orthorhombic Ni6CuIn2Au3 (Pmm2, no. 25) | PET-OMat-S (machine-learned potential) (remark: doubtful: the cell and its end members may not have kept one structure) | enthalpy of mixing ΔH_mix from the Pmm2 end members Ni6CuIn5 and Ni6CuAu5 -39.62 meV/atom